{"compound": "clean RuAl(110) slab", "system": "Br atom (bonded to 2 Ru and Al of the surface) of reacted HBr (split into Br (on Al and Ru) and H (on Ru)), surface concentration Γ = 1.00 nm⁻²", "method": "r2SCAN+rVV10", "remark": "other products may be lower", "Br–Ru(surf) bond length [Å]": 2.58, "Br–Al(surf) bond length [Å]": 2.72, "height above the topmost non-hydrogen atom of the adsorbate-free surface [Å]": 2.1}